Compound  Symmetry  Functional  Clean-limit coherence length (r2SCAN, with any SOC correction) [nm]  λ⟨ω²⟩ (r2SCAN, with any SOC correction) [meV²]  Logarithmic moment ω_log of the Eliashberg spectral function at the r2SCAN level, after any spin-orbit correction [meV]
hafnium zirconium nitride (HfZr₄N₅)  No. 87  Eliashberg theory (on r²SCAN's linear response, with PBEsol's spin-orbit correction)  52  1206  28.3